Calculated properties

## ordered ZnS0.125Se0.875 (space group P3m1)
DFT-LDA results
mean atomic volume: 21 A^3/atom

## KAgO2 (space group C2/c), (001) biaxial strain, ε = +0.5%
DD-r2SCANH results
computed energy gap: 4.0 eV

## Pt3In2S2 (space group R-3m)
HSE06 hybrid DFT results
computed energy gap: 0.0 eV

## SrZn2F6 (space group C2/m), (001) biaxial strain, ε = -2.4%
r2SCAN meta-GGA results
mean atomic volume: 14 A^3/atom